Computed values

zinc-blende SiC, point defect Mn(Si), 300 K, defect conc. 1E20/cm3, q = +1, 2 unpaired e⁻, relaxation-time approx., excl. free-carrier scattering / HSE06 (partly with r²SCAN force constants) + T-matrix and Boltzmann transport (remark: the same calculation in r2SCAN missed its lab check on dopants that give free carriers; the defect's scattering is probably a little low; leaves out scattering by the defect's spin or reorientation; may not be converged in the phonon mesh; from a small supercell, whose images affect the defect strongly) / frequency below which phonons carry 50% of the heat 3.1 THz / mean free path below which phonons carry 50% of the heat 1100 nm